Simulation summary

## monoclinic HfO2 (-111) surface after fluorination (18.3 × 10¹⁴ F atoms/cm²), C atom (bonded to H and 3 F) of intact adsorbed CHF3, 0.76 nm⁻² coverage
HSE06 ΔSCF on r2SCAN+rVV10 geometries results
remark: its lab check passed, but had no case like this; the surface is metastable, as it has a lower form
C 1s binding energy (referenced to the vacuum level of the adsorbate-free surface, calibrated to one measured line): 299.01 eV

## bixbyite-phase Y2O3 (111) surface after fluorination (3.1 × 10¹⁴ bridging F atoms/cm²), C atom (in C2H3O2; bonded to 3 H and C) of reacted acetic acid (split into C2H3O2 (on Y) and H (on O)), 0.52 nm⁻² coverage
PBEsol ΔSCF on r2SCAN+rVV10 geometries results
remark: its lab check passed, but had no case like this; other products may be lower
C 1s binding energy (referenced to the vacuum level of the adsorbate-free surface, calibrated to one measured line): 290.38 eV

## Ru(0001)-(2×2) with 0.25 ML of O in hcp sites, C atom (in C13H17HfO; bonded to H, 2 C and Hf; one of 8 alike) of reacted Hf(MeCp)2Me(OMe) (split into C13H17HfO (on O) and CH3 (on Ru)), 0.57 nm⁻² coverage
RPBE ΔSCF on r2SCAN+rVV10 geometries results
remark: its lab check passed, but had no case like this; other products may be lower; a charge-transfer final state, so the main line may lie higher
C 1s core-level binding energy relative to E_F (calibrated against one experimental peak): 284.60 eV

## clean Co(0001) surface, C atom (in CO; bonded to O, and to 3 Co of the surface) of reacted COS (split into CO (on Co) and S (on Co)), 1.19 nm⁻² coverage
r2SCAN ΔSCF on r2SCAN+rVV10 geometries results
remark: its lab check passed, but had no case like this; other products may be lower
C 1s core-level binding energy relative to E_F (calibrated against one experimental peak): 285.22 eV

## NH-terminated TiN(111) (1 ML of NH on the sites of the next N layer), C atom (in C2H5Zn; bonded to 3 H and C) of the adsorbed product of the step N-H* + ZnEt2 → N-ZnEt* + C2H6, 1.08 nm⁻² coverage
RPBE ΔSCF on r2SCAN+rVV10 geometries results
remark: its lab check passed, but had no case like this; an idealized termination; the product may have lower forms; the hole is probably overscreened in this small cell
C 1s core-level binding energy relative to E_F (calibrated against one experimental peak): 285.73 eV

## clean (100) surface of MgO, C atom (bonded to H, 2 C and Co; one of 5 alike) of intact adsorbed CoCp(CO)2, 0.71 nm⁻² coverage
HSE06 ΔSCF on r2SCAN+rVV10 geometries results
remark: its lab check passed, but had no case like this; less sure, as electrons probably drifted into a level that the hole pulls down
C 1s binding energy (referenced to the vacuum level of the adsorbate-free surface, calibrated to one measured line): 290.51 eV

## TMS-silylated amorphous SiO2 with 2.1 O-SiMe3 and 2.1 OH per nm², C atom (in C2HF3O2; bonded to 2 O and C, and to C of the surface) of reacted CF3COOH (turned into C3H4F3O2 (with CH3 from the slab, on Si)), 0.69 nm⁻² coverage
PBEsol ΔSCF on r2SCAN+rVV10 geometries results
remark: its lab check passed, but had no case like this; one small patch, and a learned potential made the glass; the surface is metastable, as it has a lower form; other products may be lower
C 1s binding energy (referenced to the vacuum level of the adsorbate-free surface, calibrated to one measured line): 293.39 eV

## hydroxylated α-Al2O3(0001), with 15.3 bridging OH per nm², C atom (in a molecule with no bond to the surface; bonded to H and 2 C; one of 5 alike) of intact adsorbed PhSH, coverage 0.73 per nm²
HSE06 ΔSCF on r2SCAN+rVV10 geometries results
remark: its lab check passed, but had no case like this
C 1s binding energy (referenced to the vacuum level of the adsorbate-free surface, calibrated to one measured line): 289.45 eV

## hydroxylated (0001) surface of wurtzite ZnO with 5.6 bridging OH groups per nm², C atom (bonded to H, N and C; one of 2 alike) of intact adsorbed pyridine, 0.92 nm⁻² coverage
r2SCAN ΔSCF on r2SCAN+rVV10 geometries results
remark: the slab has an unscreened polarization field; the slab's own field lowers the top's lines by roughly 0.2 eV against the substrate's; a bond of the surface opens; less sure, as electrons probably drifted into a level that the hole pulls down
C 1s binding energy (referenced to the vacuum level of the adsorbate-free surface, calibrated to one measured line): 289.78 eV

## clean (10-10) surface of AlN, C atom (in C2H8NSi; bonded to 3 H and N; one of 2 alike) of reacted SiH3(NMe2) (split into C2H8NSi (on Al and N) and H (on Al)), 1.08 nm⁻² coverage
HSE06 ΔSCF on r2SCAN+rVV10 geometries results
remark: its lab check passed, but had no case like this; other products may be lower
C 1s binding energy (referenced to the vacuum level of the adsorbate-free surface, calibrated to one measured line): 291.28 eV

## bare Si(100), with buckled dimers (p(2×2)), C atom (bonded to 3 H and Pt; C-Pt 2.05 Å) of intact adsorbed Pt(MeCp)Me3, coverage 0.85 per nm²
r2SCAN ΔSCF on r2SCAN+rVV10 geometries results
remark: its lab check passed, but had no case like this; partly dissociated, with a bond stretched by over 18%; at best metastable, as a reacted form is lower
C 1s binding energy (referenced to the vacuum level of the adsorbate-free surface, calibrated to one measured line): 288.76 eV

## bare β-Si3N4 (0001) surface, C atom (bonded to 2 H, N and C; one of 6 alike) of intact adsorbed Ta(NtBu)(NEt2)3, 0.67 nm⁻² coverage
HSE06 ΔSCF on r2SCAN+rVV10 geometries results
remark: its lab check passed, but had no case like this; the surface is metastable, as it has a lower form
C 1s binding energy (referenced to the vacuum level of the adsorbate-free surface, calibrated to one measured line): 291.70 eV

## clean Pt(111) surface, C atom (in C2H6N; bonded to 3 H and N; one of 2 alike) of the adsorbed product of the step Hf(NMe2)4 → Hf(NMe2)3* + NMe2*, 0.94 nm⁻² coverage
r2SCAN ΔSCF on r2SCAN+rVV10 geometries results
remark: its lab check passed, but had no case like this; the program warned about the relaxation's electronic state; the product may have lower forms
C 1s core-level binding energy relative to E_F (calibrated against one experimental peak): 284.84 eV

## clean Al(111) surface, C atom (in C4H10AlO; bonded to 3 H and C; one of 2 alike) of the adsorbed product of the step AlMe2(OiPr) → AlMe(OiPr)* + Me*, 0.91 nm⁻² coverage
r2SCAN ΔSCF on r2SCAN+rVV10 geometries results
remark: its lab check passed, but had no case like this; the product may have lower forms; the hole is probably overscreened in this small cell
C 1s core-level binding energy relative to E_F (calibrated against one experimental peak): 285.48 eV

## bare W(110), C atom (bonded to H and 2 C, and to W of the surface; C-C 1.44 to 1.47 Å, C-surface W 2.19 Å; one of 2 alike) of intact adsorbed benzaldehyde, coverage 0.88 per nm²
r2SCAN ΔSCF on r2SCAN+rVV10 geometries results
remark: its lab check passed, but had no case like this
C 1s core-level binding energy relative to E_F (calibrated against one experimental peak): 283.89 eV

## clean (10-10) surface of GaN, C atom (bonded to H, N and 2 C; one of 2 alike) of intact adsorbed SiH3(NiPr2), 1.01 nm⁻² coverage
r2SCAN ΔSCF on r2SCAN+rVV10 geometries results
remark: its lab check passed, but had no case like this; at best metastable, as a reacted form is lower
C 1s binding energy (referenced to the vacuum level of the adsorbate-free surface, calibrated to one measured line): 291.34 eV